Computed values

r²SCAN run on ScxCr1−xN (x = 0.5) (Fm-3m), disordered solid solution finished: atomic volume = 10.1 Å³ per atom
HSE06 run on BaAgP1−xSbx (x = 0.5) (P63/mmc), disordered solid solution finished: calculated bandgap = 0.66 eV
r2SCAN with HSE06 band edges run on Li8N2Te (I41md), Li vacancy, site 16c at 0.19 0.25 0.55, in the growth that favours it most (remark: further charges may be stable) finished: formation energy with the Fermi level at midgap = 0.10 eV
r²SCAN run on WP2 (Cmc21), (010) facet, top layer P, then W finished: outward shift δz of outer P atoms with respect to mid-slab = 0.04 Å
HSE06 run on MgSnN2 (I-42d), Sn on Mg's site (remark: further charges may be stable) finished: (+1/+2) thermodynamic transition level above the valence band edge = 2.07 eV, (+1/+2) thermodynamic transition level below the conduction band edge = 0.11 eV, (0/+1) thermodynamic transition level above the valence band edge = 2.15 eV, (0/+1) thermodynamic transition level below the conduction band edge = 0.03 eV
HSE06 run on monoclinic HfO2, substitutional Sn on the Hf site neighboring substitutional Mg on the Hf site (remark: the host may rearrange around Mg_Hf–Sn_Hf(+2); the host may rearrange around Mg_Hf–Sn_Hf(+1); a lower state of Mg_Hf–Sn_Hf(+1) may be missing) finished: (+1/+2) thermodynamic transition level above the valence band edge = 0.16 eV, (+1/+2) thermodynamic transition level below the conduction band edge = 5.53 eV
HSE06 run on Bi7Nb3O18 (P1), Nb vacancy, 1a site at (0.43, 0.96, 0.41) finished: (0/+1) thermodynamic transition level above the valence band edge = 0.39 eV, (0/+1) thermodynamic transition level below the conduction band edge = 2.86 eV, (-1/0) thermodynamic transition level above the valence band edge = 0.70 eV, (-1/0) thermodynamic transition level below the conduction band edge = 2.55 eV, (-5/-1) thermodynamic transition level above the valence band edge = 1.26 eV, (-5/-1) thermodynamic transition level below the conduction band edge = 2.00 eV
r2SCAN+rVV10 run on Ti3Te5 (P-1), (01-1) facet, top layer Ti, then 5 Te, Ti and 3 Ti and, on the other side, top layer 5 Te, then Ti and 3 Ti finished: average surface formation energy = 0.51 J m⁻², mean tensile surface stress averaged over in-plane directions = 0.0 N/m
r²SCAN run on monoclinic ZrO2, substitutional N on the O site neighboring substitutional Ge on the Zr site finished: binding energy Eb for Ge_Zr[0] + N_O[+4] → (Ge_Zr–N_O)[+4] (positive means attraction) = 1.55 eV, binding energy Eb for Ge_Zr[0] + N_O[+1] → (Ge_Zr–N_O)[+1] (positive means attraction) = 1.30 eV, binding energy Eb for Ge_Zr[0] + N_O[-1] → (Ge_Zr–N_O)[-1] (positive means attraction) = 0.37 eV, binding energy Eb for Ge_Zr[-2] + N_O[-1] → (Ge_Zr–N_O)[-3] (positive means attraction) = -0.57 eV
DD-RSH-CAM run on ordered ZnTe0.125Se0.875 (F-43m), substitutional F on the Te site finished: (-1/+1) thermodynamic transition level above the valence band edge = 2.19 eV, (-1/+1) thermodynamic transition level below the conduction band edge = 0.51 eV
HSE06 run on ordered Ga0.875Al0.125Sb (F-43m), substitutional Mg on the Ga site, 24g (0.0, 0.25, 0.25) finished: (-1/0) thermodynamic transition level above the valence band edge = 0.02 eV, (-1/0) thermodynamic transition level below the conduction band edge = 0.91 eV
r2SCAN+U run on FexIn1−xPO4 (x = 0.75) (Cmcm), disordered solid solution finished: mixing enthalpy ΔH_mix = 4.8 meV/atom, regular-solution coefficient of the mixing energy = 0.155 eV per shared site, net spin moment ms = 0.00 μB/atom, crystallographic density Dx = 4.10 g/cm^3, excess volume relative to Vegard's law = 0.1 %
HSE06 run on wurtzite ZnO (P63mc), substitutional S on the O site neighboring substitutional N on the O site (remark: N_O–S_O(+4) may not be converged; N_O–S_O can rearrange into a lower defect) finished: (+3/+4) thermodynamic transition level above the valence band edge = 0.19 eV, (+3/+4) thermodynamic transition level below the conduction band edge = 2.34 eV
r²SCAN run on LaPdCd2 (Cmcm), (112) facet, top layer PdCd, then LaCd finished: surface energy = 0.97 J m⁻²
r²SCAN run on La3FeGaS7 (P63), (10-10) facet, top layer half a plane of Fe, then 2 S, from the bulk band edges finished: E_vac − E_VBM = 4.70 eV
r2SCAN with HSE06 band edges run on Sr2Zr3O8 (C2/m), Zr self-interstitial finished: unpaired electron count at charge +4 = 0.00, unpaired electron count at charge +3 = 1, unpaired electron count at charge +2 = 0.00, unpaired electron count at charge 0 = 2, unpaired electron count at charge -1 = 1